Calculated properties

Q: What does DFT-r2SCAN give for MgTiGa2B3 (P-3m1)?
A: The net magnetization is 0.0 Bohr magnetons per atom.

Task: estimate the r²SCANh result for Ag3AuIn2O24S6 (P-1, #2).
Answer: net magnetization 0.0 Bohr magnetons per atom

Task: estimate the DFT-r2SCAN result for Nb2Be17 (P63/mmc).
Answer: net magnetization 0.0 Bohr magnetons per atom

Q: What does r²SCAN+rVV10 give for Bi4Cu8O4S7 (P2/m, #10)?
A: The net magnetization is 0.0 Bohr magnetons per atom.

Task: estimate the r²SCAN+rVV10 result for CaI4Pb (C2/m, #12).
Answer: net magnetization 0.0 Bohr magnetons per atom

Q: What does DFT-r2SCAN give for CuGaS2Se2SrZn (P31, #144)?
A: The net magnetization is 0.0 Bohr magnetons per atom.

Q: What does DFT-r2SCAN give for Fe2Si2Tm (I4/mmm, #139) (remark: 4f moments left out)?
A: The net magnetization is 1.0 Bohr magnetons per atom.

Q: What does r²SCAN+rVV10 give for As2GaNaSr4Te3 (P2/m, #10)?
A: The net magnetization is 0.0 Bohr magnetons per atom.